Simulation summary

According to HSEsol, CdSbO2F (space group P21/c) has a calculated E_gap of 3.9 eV.
According to DFT (r2SCAN), a trigonal Zr2O(11-22) slab (space group #149) has a molecular H2 adsorption energy (DFT, r2SCAN) of -0.47 eV.